PBEsol gives 4H-carborundum (P63mc configuration 1 prior to optimization) an energy relative to the R3m structure of -0.47 meV/atom.